* CsCeF5 (space group Immm): r2SCAN shifted to the HSE06 gap refractive index at long wavelengths 1.41, electronic permittivity 1.99, refractive index at 589 nm 1.42, birefringence at long wavelengths 0.069, birefringence at 589 nm 0.075, Abbe number 46
* K3Mg2CdH9 (space group P-3m1): r2SCAN shifted to the HSE06 gap refractive index at long wavelengths 1.88, electronic permittivity 3.53, refractive index at 589 nm 1.94, birefringence at long wavelengths 0.003, birefringence at 589 nm 0.006, onset of direct absorption at 1 per μm 4.48 eV
* Ba2MgPuS5 (space group Cmc2_1, orthorhombic): r2SCAN+rVV10 shifted to the HSE06 gap refractive index at long wavelengths 2.41, electronic permittivity 5.79, refractive index at 589 nm 2.52, birefringence at long wavelengths 0.224, birefringence at 589 nm 0.267, onset of direct absorption at 1 per μm 1.68 eV
* NaTi4O8 (space group P-1, triclinic): r2SCAN+U shifted to the HSE06 gap refractive index at long wavelengths 2.52, electronic permittivity 6.34, refractive index at 589 nm 1.99, birefringence at long wavelengths 0.302, birefringence at 589 nm 0.405, onset of direct absorption at 1 per μm 1.07 eV
* AgAlSiO4 (space group I-4, tetragonal): r2SCAN shifted to the HSE06 gap refractive index at long wavelengths 1.64, electronic permittivity 2.70, refractive index at 589 nm 1.66, birefringence at long wavelengths 0.003, birefringence at 589 nm 0.003, Abbe number 56
* BiSe2 (space group P1): r2SCAN shifted to the HSE06 gap+SOC refractive index at long wavelengths 3.95, electronic permittivity 15.6, refractive index at 589 nm 4.42, birefringence at long wavelengths 0.475, birefringence at 589 nm 0.942, onset of direct absorption at 1 per μm 1.08 eV
* SrCdOS (space group P6_3mc, hexagonal): r2SCAN shifted to the HSE06 gap refractive index at long wavelengths 2.09, electronic permittivity 4.36, refractive index at 589 nm 2.18, birefringence at long wavelengths 0.055, birefringence at 589 nm 0.068, Abbe number 15
* K3Pr2SmSe6 (space group C2/m, monoclinic): r2SCAN+rVV10 shifted to the HSE06 gap refractive index at long wavelengths 2.29, electronic permittivity 5.26, refractive index at 589 nm 2.46, birefringence at long wavelengths 0.139, birefringence at 589 nm 0.195, Abbe number 9.5
* BaSr3O4 (space group Cmmm): r2SCAN shifted to the HSE06 gap refractive index at long wavelengths 1.86, electronic permittivity 3.44, refractive index at 589 nm 1.89, birefringence at long wavelengths 0.000, birefringence at 589 nm 0.001, Abbe number 33
* Rb2AgPuCl6 (space group I4/m, tetragonal): r2SCAN+rVV10 shifted to the HSE06 gap refractive index at long wavelengths 1.70, electronic permittivity 2.89, refractive index at 589 nm 1.72, birefringence at long wavelengths 0.012, birefringence at 589 nm 0.014, Abbe number 40
* MgGa2Br4 (space group C2/m): r2SCAN+rVV10 shifted to the HSE06 gap refractive index at long wavelengths 2.21, electronic permittivity 4.90, refractive index at 589 nm 2.35, birefringence at long wavelengths 0.232, birefringence at 589 nm 0.363, Abbe number 11
* ZrSe2 (space group P63mc): r2SCAN+rVV10 shifted to the HSE06 gap refractive index at long wavelengths 3.17, electronic permittivity 10.0, refractive index at 589 nm 4.24, birefringence at long wavelengths 0.587, birefringence at 589 nm 1.171, onset of direct absorption at 1 per μm 1.83 eV
* CuSCN (space group P6_3mc, hexagonal): r2SCAN shifted to the HSE06 gap refractive index at long wavelengths 2.13, electronic permittivity 4.55, refractive index at 589 nm 2.23, birefringence at long wavelengths 0.621, birefringence at 589 nm 0.708, Abbe number 16
* AgAlTeSe (space group I2_12_12_1, orthorhombic): r2SCAN+rVV10 shifted to the HSE06 gap refractive index at long wavelengths 2.59, electronic permittivity 6.70, refractive index at 589 nm 2.87, birefringence at long wavelengths 0.046, birefringence at 589 nm 0.038, onset of direct absorption at 1 per μm 2.16 eV
* NaMnSi2O6 pyroxene: r2SCAN+U shifted to the HSE06 gap refractive index at long wavelengths 1.75, electronic permittivity 3.08, refractive index at 589 nm 1.79, birefringence at long wavelengths 0.136, birefringence at 589 nm 0.160, Abbe number 25; vs experimental value: refractive index 1.75 (namansilite (pyroxene), at 589 nm, least principal value, natural mineral)
* CsTmZnSe3 (space group Cmcm, orthorhombic): r2SCAN+rVV10 shifted to the HSE06 gap refractive index at long wavelengths 2.29, electronic permittivity 5.25, refractive index at 589 nm 2.41, birefringence at long wavelengths 0.114, birefringence at 589 nm 0.144, Abbe number 14
* Cs3NaZn2Cl8 (space group P-3m1, trigonal): r2SCAN+rVV10 shifted to the HSE06 gap refractive index at long wavelengths 1.64, electronic permittivity 2.71, refractive index at 589 nm 1.66, birefringence at long wavelengths 0.024, birefringence at 589 nm 0.026, Abbe number 48
* cubic CsSnCl3 (space group Pm-3m, cubic): r2SCAN shifted to the HSE06 gap+SOC refractive index at long wavelengths 2.27, electronic permittivity 5.17, refractive index at 589 nm 2.39, onset of direct absorption at 1 per μm 0.94 eV, computed onset above band gap 0.15 eV, onset of direct absorption at 10 per μm 2.20 eV
* Ca4Sb2S (space group I4/mmm, tetragonal): r2SCAN+rVV10 shifted to the HSE06 gap refractive index at long wavelengths 2.81, electronic permittivity 7.91, refractive index at 589 nm 3.58, birefringence at long wavelengths 0.146, birefringence at 589 nm 0.579, onset of direct absorption at 1 per μm 2.02 eV
* PrSbO4 (space group P2_1/c, monoclinic): r2SCAN shifted to the HSE06 gap refractive index at long wavelengths 1.89, electronic permittivity 3.58, refractive index at 589 nm 1.92, birefringence at long wavelengths 0.039, birefringence at 589 nm 0.041, Abbe number 44
* C19H13IN2O2 (space group P21): r2SCAN+rVV10 shifted to the HSE06 gap refractive index at long wavelengths 1.89, electronic permittivity 3.56, refractive index at 589 nm 1.97, birefringence at long wavelengths 0.315, birefringence at 589 nm 0.393, Abbe number 13
* CsNaRe2O8 (space group P-3m1, trigonal): r2SCAN shifted to the HSE06 gap refractive index at long wavelengths 1.70, electronic permittivity 2.90, refractive index at 589 nm 1.73, birefringence at long wavelengths 0.005, birefringence at 589 nm 0.006, Abbe number 33
* BaGd2Si3O10 (space group P2_1/m, monoclinic): r2SCAN shifted to the HSE06 gap refractive index at long wavelengths 1.72, electronic permittivity 2.96, refractive index at 589 nm 1.74, birefringence at long wavelengths 0.023, birefringence at 589 nm 0.024, Abbe number 65
* TlClO3 (space group R3m): r2SCAN shifted to the HSE06 gap refractive index at long wavelengths 1.87, electronic permittivity 3.50, refractive index at 589 nm 1.91, birefringence at long wavelengths 0.151, birefringence at 589 nm 0.156, Abbe number 35